DFT results

* CaAuGa<sub>2</sub>Al (#44): DFT-r2SCAN total DOS at the Fermi energy calculated with SOC 0.31 per eV per atom
* Ba<sub>2</sub>Au<sub>5</sub>Ge (#44): DFT-r2SCAN resistivity–mean free path product along the worst axis 65.5 ×10⁻¹⁶ Ω m²
* SrBeGe<sub>2</sub>O<sub>6</sub> (#15): DFT-r2SCAN electron effective mass m* 0.47 m_0
* MgZrNi<sub>2</sub>Sb<sub>2</sub> (#122): DFT-r2SCAN convex hull distance ΔE<sub>hull</sub> 0.0 meV atom⁻¹, cohesive energy per atom 4.32 eV per atom, calculated density 7.05 g/cm3, spin-orbit-corrected formation energy per atom -0.688 eV per atom
* LuZn<sub>3</sub> (#62): DFT-r2SCAN V/N 17.1 Å3/atom
* Hf<sub>2</sub>RuB<sub>2</sub> (#127): DFT-r2SCAN absorption cross section per unit volume of a small sphere in water from 400 to 700 nm 11 μm²/μm³, absorption cross section per unit volume of a small sphere in water from 700 to 1350 nm 3.1 μm²/μm³
* Ta2VB6 (P6/mmm): DFT-r2SCAN V<sub>zz</sub>(Ta) 11.1 ×10²¹ V/m², EFG asymmetry parameter η at the Ta site 0.00, absolute value of eQV_zz/h at the tantalum nucleus 853 MHz, maximum tantalum nuclear quadrupole resonance (NQR) frequency 183 MHz, V<sub>zz</sub>(V) -1.12 ×10²¹ V/m², EFG asymmetry parameter η at the V site 0.00
* La6PtGa2 (P-62m): DFT-r2SCAN mean Bader basin volume V<sub>Bader</sub> of La 27.3 Å3, mean Bader basin volume V<sub>Bader</sub> of Pt 35.2 Å3, mean Bader basin volume V<sub>Bader</sub> of Ga 33.8 Å3
* Eu<sub>2</sub>PtSi<sub>3</sub> (#191): DFT-r2SCAN Eu 5d PDOS at E<sub>F</sub> (states/eV/Eu atom) 0.28, Eu 4f PDOS at E<sub>F</sub> (states/eV/Eu atom) 1.62, Pt 5d PDOS at E<sub>F</sub> (states/eV/Pt atom) 0.22, Si 3p PDOS at E<sub>F</sub> (states/eV/Si atom) 0.22
* Cd<sub>2</sub>AsCl (#51): DFT-HSE06 calculated energy gap 1.66 eV
* V<sub>5</sub>Ru<sub>6</sub>Ge (#10): DFT-r2SCAN 46 component of the elastic stiffness tensor in Voigt notation 9.4 GPa
* LaY<sub>2</sub>In<sub>2</sub> (#63): DFT-r2SCAN spectral reflectance R(λ) at 450 nm 57 %, spectral reflectance R(λ) at 550 nm 57 %, spectral reflectance R(λ) at 633 nm 61 %, spectral reflectance R(λ) at 650 nm 61 %
* LaCo3P2 (C2/m): DFT-r2SCAN V/N 14.4 Å3/atom
* SrLaBi (#129): r2SCAN+rVV10 spectral reflectance R(λ) at 450 nm 44 %, spectral reflectance R(λ) at 550 nm 33 %, spectral reflectance R(λ) at 633 nm 37 %, spectral reflectance R(λ) at 650 nm 37 %
* Mg<sub>3</sub>MnN<sub>4</sub> (#31): DFT-r2SCAN g(E<sub>F</sub>) 0.35 per eV per atom
* Cu4AgAu (F-43m): DFT-r2SCAN g(E<sub>F</sub>) 0.30 per eV per atom